Simulation summary

When a surface W atom (bonded to 10 W, and to N and F of the adsorbate; 0.1 Å above the adsorbate-free surface's top heavy atom; one of 2 alike) beside reacted NF3 (split into N (on W) and 3 × F (on W)) on clean W(110) (surface coverage 0.88 nm⁻²) is calculated with PBEsol ΔSCF on r²SCAN+rVV10 geometries (remark: its lab check passed, but had no case like this; other products may be lower), the W 4f7/2 core-level binding energy (CLBE, Fermi-level reference, aligned to one measured peak) is 31.49 eV and the W 4f7/2 binding energy shift relative to the substrate peak is 0.09 eV.
When a W atom (in F4H2NW; bonded to 4 F and N, and to O of the surface) of the adsorbed product of the step O-WF5* + NH3 → O-WF4(NH2)* + HF (earlier: WF6 binds at O-H and loses F as HF) on (101) surface of α-cristobalite SiO2 with a single-silanol density of 4.9 nm⁻² (surface coverage 0.61 nm⁻²) is calculated with r²SCAN ΔSCF on r²SCAN+rVV10 geometries (remark: its lab check passed, but had no case like this; its calibration, in a metal, may not carry over; the product may have lower forms; less sure, as electrons probably drifted into a level that the hole pulls down; functionals disagree widely; less sure for a transition metal in a compound), the W 4f7/2 binding energy (referenced to the vacuum level of the adsorbate-free surface, calibrated to one measured line) is 42.91 eV.
When a W atom (in C5O5W; bonded to 5 C, and to 3 Cu of the surface) of reacted W(CO)6 (split into C5O5W (on Cu) and CO (on Cu)) on clean Cu(111) (surface coverage 1.14 nm⁻²) is calculated with RPBE ΔSCF on r²SCAN+rVV10 geometries (remark: its lab check passed, but had no case like this; its calibration, in a metal, may not carry over; other products may be lower; less sure for a transition metal in a compound), the W 4f7/2 core-level binding energy (CLBE, Fermi-level reference, aligned to one measured peak) is 31.23 eV.
When a W atom (bonded to 13 W at 2.66 to 3.27 Å and 1 Zr at 3.58 Å; 1.5 Å into the electrode from the electrode's outer plane that the polarization points away from) in a stack of W(001)/o-Hf0.5Zr0.5O2/W(001) capacitor is calculated with LAK ΔSCF on r²SCAN geometries (remark: atoms' shifts narrowly missed their lab check; one small model of the interface), the W 4f7/2 core-electron binding energy (CEBE) from the Fermi level, with one-line calibration to experiment is 31.07 eV and the ΔBE (W 4f, vs. electrode-interior mean) is 0.06 eV.
We ran PBEsol ΔSCF on r²SCAN+rVV10 geometries on a W atom (bonded to O and 4 F) of gaseous tetrafluorooxotungsten (WOF4) (in the isolated-molecule limit) (remark: its lab check passed, but lacked some of these elements; its calibration, in a metal, may not carry over; functionals disagree widely; less sure for a transition metal in a compound) and found that its W 4f7/2 XPS binding energy on the vacuum scale with single-line experimental calibration is 44.14 eV.
We ran PBEsol ΔSCF on r²SCAN+rVV10 geometries on a W atom (in F4W; bonded to 4 F, and to Ru of the surface) of reacted WF6 (split into F4W (on Al and Ru) and 2 × F (on Al and Ru)) on bare RuAl(110) (coverage 1.00 per nm²) (remark: its lab check passed, but had no case like this; its calibration, in a metal, may not carry over; other products may be lower; less sure for a transition metal in a compound) and found that its W 4f7/2 core-level binding energy (CLBE, Fermi-level reference, aligned to one measured peak) is 33.45 eV.
We ran PBEsol ΔSCF on r²SCAN geometries on a W atom (bonded to 1 O at 2.17 Å and 10 W at 2.68 to 3.21 Å; bonded to the added O; 4.4 Å into the electrode from the electrode's outer plane) at interstitial O (3.5 Å into the electrode from the electrode's outer plane) in a stack of monoclinic HfO2(010) between W(110) electrodes with 5.6 more O per nm² (remark: atoms' shifts narrowly missed their lab check; one small model of the interface) and found that its W 4f7/2 core-electron binding energy (CEBE) from the Fermi level, with one-line calibration to experiment is 31.39 eV, its W 4f core-electron binding energy (CEBE) minus its mean inside the electrode without the defect is 0.25 eV, its initial-state component of the W 4f binding-energy shift, referenced to the average peak position inside the electrode in the defect-free structure is 0.36 eV and its ΔE_B(W 4f), final-state component, with zero at the mean line inside the electrode of the defect-free stack is -0.11 eV.
When a W atom (in F5W; bonded to 5 F, and to O of the surface) of reacted WF6 (split into F5OW (with O from the slab, on Hf) and F (on Hf)) on bare monoclinic HfO2(001) (coverage 0.95 per nm²) is calculated with PBEsol ΔSCF on r²SCAN+rVV10 geometries (remark: its lab check passed, but had no case like this; the surface is metastable, as it has a lower form; its calibration, in a metal, may not carry over; other products may be lower; less sure, as electrons probably drifted into a level that the hole pulls down; functionals disagree widely; less sure for a transition metal in a compound), the W 4f7/2 binding energy (referenced to the vacuum level of the adsorbate-free surface, calibrated to one measured line) is 42.22 eV.
We ran HSE06 ΔSCF on r²SCAN+rVV10 geometries on a W atom (in C6O6W; bonded to 6 C) of reacted W(CO)6 (inserted into a surface Si-N bond) on a-Si3N4 with 4.3 NH2 sites and 4.3 NH sites per nm² of surface (surface coverage 0.86 nm⁻²) (remark: its lab check passed, but had no case like this; one small patch, and a learned potential made the glass; the surface is metastable, as it has a lower form; its calibration, in a metal, may not carry over; other products may be lower; less sure for a transition metal in a compound) and found that its W 4f7/2 binding energy (referenced to the vacuum level of the adsorbate-free surface, calibrated to one measured line) is 35.01 eV.